DFT results

| crystal | system | functional | remark | result |
|---|---|---|---|---|
| [RuO(HO2)(O2)(OH)(H2O)] in water | trigonal bipyramidal, triplet, ligand bound by 2 O, protonated at O; ligand, in any protonation state: peroxide | B3LYP-D4/C-PCM with no outer waters | a ligand is largely a radical, so the oxidation state is only formal | shortest Ru–O_lig distance 1.866 Å; longest bond length from Ru to the ligand's O 2.016 Å; bond distance between ruthenium and the oxo oxygen 1.689 Å; Ru–OH bond length 1.866 Å; Ru–O distance to the aqua ligand 2.149 Å |
| aqueous [Ru(NO3)3(H2O)3] | octahedral, doublet, ligand bound by 3 O; ligand, in any protonation state: nitrate | B3LYP-D4/C-PCM with no outer waters | - | shortest Ru–O_lig distance 2.011 Å; longest bond length from Ru to the ligand's O 2.023 Å; d_min(Ru–OH2) 2.059 Å; largest Ru–O_w bond distance 2.096 Å |